First-principles data

Within one-shot HSE06 on r2SCAN+rVV10 orbitals and geometries, a free-standing (100) film of 4 cation layers cut from monoclinic (P21/c) HfO2 (bare) (remark: not checked against measurements; the k-mesh can miss a band edge) is found to have an ionisation energy (mean of both faces) of 8.31 eV, an electron affinity (mean of both faces) of 2.92 eV and a calculated band gap (counting any surface states) of 5.4 eV.
Within HSE, an O vacancy near the interface of Al2O3 on 4H-SiC(0001) (1.8 Å into the amorphous Al2O3 from interface 2, the C face, (000-1), of 4H-SiC against Al2O3, at a site bonded to 3 Al) (remark: one site in one model; the glass itself may hold the carrier; includes a wider rearrangement of the stack; not converged with the cell's size; a lower structure may be missing; this method missed its lab check; includes rebonding) is found to have a vertical level above valence band of 4H-SiC (charge +2 to +1) of 3.14 eV, a relaxation energy after the vertical transition (charge +2 to +1) of 2.20 eV and a mass-weighted displacement ΔQ between the charge states (+2/+1) of 11.9 amu^½ Å.
Cr_W with an adjacent Se vacancy in freestanding single-layer 2H-WSe2 was studied in dielectric-dependent range-separated hybrid r2SCAN (remark: such values missed their lab check), where its transition level above valence band (-1/-2) equals 2.70 eV, its transition level below conduction band (-1/-2) equals -0.12 eV and its transition level relative to the vacuum level (-1/-2) equals -3.07 eV.
Within B3LYP-D4/C-PCM with no outer waters, Ru(C4H13N3)(H2O)3³⁺ (aq) (octahedral, doublet, ligand bound by 3 amine N; ligand, in any protonation state: diethylenetriamine) is found to have a bond length from Ru to the ligand's amine N of 2.069 Å and a bond length from Ru to water of 2.113 Å.
The reaction SiHCl3(g) → SiHCl2* + Cl* (dissociative adsorption; SiHCl2 goes to the C atom and Cl to the Si atom) at the two atoms of one dimer (bare Si and bare C) on H/Si(001)-(2×1), H-covered everywhere but the reaction site (surface supercell of 2.36 nm²) was studied in ωB97M-V//r2SCAN+rVV10 (remark: not checked against measurements), where its adsorption energy before reaction (negative if bound) equals -0.51 eV and its reaction energy (from the separated reactants to the product) equals -2.82 eV.
Within r2SCAN on HSE06 geometries, the vacancy–F complex (V_{O}–F_{O}) in HfZrO4 (Pc, no. 7) (polar orthorhombic phase, Hf and Zr in alternate (001) planes, charge 0, spin 1/2, on the O site with 2 Hf and 1 Zr at a mean 2.11 Å and the O site with 2 Hf and 2 Zr at a mean 2.19 Å, about C1 symmetry, nucleus: Hf with 6 O at 2.07 to 2.38 Å, 3.27 Å from the atom with the most spin) is found to have a net spin on the atom (in its Voronoi cell) of 0.140 electrons.
Within transition-state theory on RPBE//r2SCAN+rVV10, the reaction SiH2Cl2(g) → SiHCl2* + H* (dissociative adsorption) at the two atoms of the upper terrace's last dimer (bare Si and bare Si) on Si(001)-(2×1):H surface with SB steps of the rebonded type, bare only at the reaction site (surface supercell of 4.73 nm²) (remark: r2SCAN+rVV10 missed its lab check on barriers) is found to have a log10 of the rate of crossing the barrier in s⁻¹ (from the gas at 1 Torr, per free site, 400 °C) of -1.8, a log10 of the rate of crossing the barrier in s⁻¹ (from the gas at 1 Torr, per free site, 600 °C) of -1.1, a log10 of the rate of crossing the barrier in s⁻¹ (from the gas at 1 Torr, per free site, 800 °C) of -0.6 and a log10 of the rate of crossing the barrier in s⁻¹ (from the gas at 1 Torr, per free site, 1000 °C) of -0.2.
Within RPBE//rev-vdW-DF2, the reaction Ir(acac)(CO)2* → Ir(acac)(CO)* + CO* on Ir(211) (acac: acetylacetonate) (remark: this method puts whole depositions too far uphill) is found to have a reaction energy (each species adsorbed separately) of -0.76 eV.